{"formula": "free-standing (111) slab of monoclinic (P21/c) Hf₀.₅Zr₀.₅O₂ with 5 cation layers", "case": "Hf and Zr on alternating planes, each surface covered with 3 H₂O per 49 Å² cell", "xc": "LDA on r2SCAN+rVV10 geometries", "remark": "not checked against measurements", "energy with respect to the bulk monoclinic (P21/c) phase and isolated H₂O at 0 K [meV per cation]": -62.8}
{"formula": "a free-standing (100) film of 6 cation layers cut from non-polar orthorhombic (Pbcn) ZrO2", "case": "indexed on a 5.0 × 5.6 × 5.2 Å cell, with 1 H2O taken up on each face per 29 Å² cell", "xc": "r2SCAN on r2SCAN+rVV10 geometries", "remark": "not checked against measurements; the Pbcn crystal isn't quite a minimum", "energy with respect to the bulk monoclinic (P21/c) phase and isolated H₂O at 0 K [meV per cation]": 381.1}
{"formula": "free-standing (1̄01) slab of monoclinic (P21/c) HfO₂ with 8 cation layers", "case": "with 5 adsorbed H₂O per face in a 35 Å² surface unit cell", "xc": "r2SCAN+rVV10", "remark": "not checked against measurements", "energy with respect to the bulk monoclinic (P21/c) phase and isolated H₂O at 0 K [meV per cation]": -248.6}